| compound | symmetry | case | method | result | measured |
|---|---|---|---|---|---|
| monoclinic ordered SrCd0.5Zn1.5P2 | Pm, monoclinic | - | r2SCAN | ε∞ (r2SCAN) 9.58 | - |
| hexagonal Y2TlC | P63/mmc, hexagonal | - | r2SCAN | ρ 7.12 g/cc; energy above the convex hull of competing phases 35 meV atom⁻¹; cohesive energy of the solid 5.00 eV per atom; D(EF) 0.59 per eV per atom | - |
| orthorhombic Cs3Tl4Ca2Cl11 | Imm2, orthorhombic | - | r2SCAN+rVV10 | V/N 33.3 Å³/atom | - |
| delafossite AgTaN2 | R-3m | - | HSE06 | calculated lowest direct bandgap 2.09 eV | - |
| InAlSiO4 | P63 | gap: G0W0 | the Bethe-Salpeter equation (on r2SCAN's bands, from G0W0's gap) | calculated first bright exciton energy (based on the G0W0 gap) 5.07 eV | - |
| orthorhombic TlSeH | Cmc21, orthorhombic | - | r2SCAN | V/N 25.0 Å³/atom | - |
| orthorhombic ZrGeTe3Se | Pnma, orthorhombic | - | r2SCAN+rVV10, averaged at 300 K | avg. mh* 0.49 mₑ | - |
| cubic Na2BaPb | F-43m, cubic | - | BEEF-vdW | E_f -0.26 eV per atom | - |
| Y2B3C5 | Amm2 | - | PBEsol | V/N 9.8 Å³/atom | - |
| tetragonal Y2Au2Cd | P4/mbm, tetragonal | - | PBEsol, quasi-harmonic to first order | mean linear thermal expansivity at 300 K calculated with the PBEsol functional 13.4 10⁻⁶/K; DFT-PBEsol average linear TEC in the range 300–1000 K 13.8 10⁻⁶/K; Grüneisen γ (PBEsol, 300 K) 1.93; isochoric thermal pressure coefficient at 300 K calculated with the PBEsol functional 3.52 MPa/K | - |
| rhombohedral CsSbSe2 | R-3m, rhombohedral | - | r2SCAN+rVV10 | ρ 5.32 g/cc; energy above the convex hull of competing phases 68 meV atom⁻¹; cohesive energy of the solid 3.02 eV per atom | CsSbSe2 (P21/c): density 4.92 g/cm³ (direct density measurement) |
| cubic LiPtAs | F-43m, cubic | - | r2SCAN | intermediate-to-maximum principal plasma frequency ratio 1; ⟨ε2^inter⟩ (λ = 800–2500 nm) 18.0; ⟨σ_abs⟩/V over the 700–1350 nm band for a small sphere in H₂O 2.6 μm² per μm³; ⟨σ_abs⟩/V over the 400–700 nm band for a small sphere in H₂O 43.1 μm² per μm³ | - |
| tetragonal Li2Rh2PdZn | P4/mmm, tetragonal | - | r2SCAN | V/N 12.9 Å³/atom | - |
| tetragonal KNa2CuO2 | I4mm, tetragonal | - | r2SCAN+rVV10 | E_f -1.25 eV per atom | - |
| tetragonal Na13Sn3Se2 | I4/mmm, tetragonal | - | r2SCAN | V/N 27.7 Å³/atom | - |
| TiNb2 | C2/m | - | isotropic Eliashberg theory in r2SCAN | isotropic Migdal–Eliashberg critical temperature 13.1 K | TiNb2 (Im-3m): superconducting temperature 9.3 K |
| tetragonal Rb2KPtH3 | P4/mmm, tetragonal | - | DD-r2SCANH with spin-orbit coupling | Eg^dir − Eg (DD-r2SCANH) 0.04 eV | - |
| orthorhombic RbCuH2 | Immm, orthorhombic | temperature: 600, bands: hse06, doping: 21 | r2SCAN's bands fitted to HSE06's (with spin-orbit coupling) | bandgap of the input band structure (HSE06 with spin-orbit coupling, negative if the bands overlap) 2.37 eV | - |
| orthorhombic KNa2PO4 | Pmn21, orthorhombic | - | HSE06 | calculated lowest direct bandgap 6.16 eV | - |
| tetragonal RbNa2 | P4/nmm, tetragonal | - | vdW-DF3-opt2 | V/N 52.5 Å³/atom | - |
| rhombohedral BiAlO3 | - | - | r2SCAN | high-frequency dielectric constant ε∞ 5.43; lowest Γ-point optical vibrational wavenumber 76 1/cm; highest Γ-point phonon frequency including LO–TO splitting 743 1/cm; average frequency of the IR-active modes 122 1/cm | - |
| fluorite-type NbH2 | - | - | r2SCAN | net magnetic moment μ 0.00 μB/atom | - |
| orthorhombic SnO | Iba2, orthorhombic | - | r2SCAN | largest principal effective mass of holes 2.19 mₑ; energy separation to the next band at the valence band maximum 0.59 eV; minimum energy separation to the next conduction band for states near the CBM 0.94 eV; smallest energy separation to the next band among states near the valence band maximum 0.53 eV; lightest in-plane electron effective mass (r2SCAN) 0.28 mₑ; r2SCAN in-plane m*e,max/m*e,min 7.8 | - |
| rhombohedral BiTa2S4 | R-3m, rhombohedral | - | PBEsol | net magnetic moment μ 0.00 μB/atom | - |